TiNb2C3 (P-3m1), rich: C by r²SCAN → surface energy of the easiest face's energetically favored termination at the upper limit of the C chemical potential 1.63 J m-2, work function of the most stable termination of the lowest-energy surface in the C-rich limit 3.65 eV
hexagonal Mo5Ge3C (No. 193) by r²SCAN → surface energy of the easiest face's energetically favored termination at the upper limit of the C chemical potential 1.24 J m-2, work function of the most stable termination of the lowest-energy surface in the C-rich limit 4.54 eV
Hf3Al4C6 (R-3m) by r²SCAN → surface energy of the easiest face's energetically favored termination at the upper limit of the C chemical potential 1.17 J m-2, work function of the most stable termination of the lowest-energy surface in the C-rich limit 4.15 eV
monoclinic HfTiC (No. 12) by r²SCAN → surface energy of the easiest face's energetically favored termination at the upper limit of the C chemical potential 1.81 J m-2, work function of the most stable termination of the lowest-energy surface in the C-rich limit 4.58 eV
rhombohedral TiNb2C2 (No. 166), rich: C by r²SCAN → surface energy of the easiest face's energetically favored termination at the upper limit of the C chemical potential 2.25 J m-2, work function of the most stable termination of the lowest-energy surface in the C-rich limit 4.27 eV
hexagonal Hf4SnC3 (No. 194), rich: C by GGA-PBEsol → surface energy of the easiest face's energetically favored termination at the upper limit of the C chemical potential 0.97 J m-2, work function of the most stable termination of the lowest-energy surface in the C-rich limit 5.01 eV
tetragonal Ti4TaC4 (No. 87) by r²SCAN → surface energy of the easiest face's energetically favored termination at the upper limit of the C chemical potential 1.85 J m-2, work function of the most stable termination of the lowest-energy surface in the C-rich limit 3.89 eV
orthorhombic Y2CoC (No. 63), rich: C by r²SCAN → surface energy of the easiest face's energetically favored termination at the upper limit of the C chemical potential 0.65 J m-2, work function of the most stable termination of the lowest-energy surface in the C-rich limit 2.93 eV
monoclinic HfTi5C6 (No. 12) by r²SCAN → surface energy of the easiest face's energetically favored termination at the upper limit of the C chemical potential 1.78 J m-2, work function of the most stable termination of the lowest-energy surface in the C-rich limit 4.50 eV
orthorhombic ZrTa3C (No. 62) by r²SCAN → surface energy of the easiest face's energetically favored termination at the upper limit of the C chemical potential 2.09 J m-2, work function of the most stable termination of the lowest-energy surface in the C-rich limit 4.01 eV
orthorhombic V2BC (No. 63) by r²SCAN → surface energy of the easiest face's energetically favored termination at the upper limit of the C chemical potential 1.56 J m-2, work function of the most stable termination of the lowest-energy surface in the C-rich limit 4.00 eV
rock-salt TiC (Fm-3m) by r²SCAN → surface energy of the easiest face's energetically favored termination at the upper limit of the C chemical potential 1.78 J m-2, work function of the most stable termination of the lowest-energy surface in the C-rich limit 4.61 eV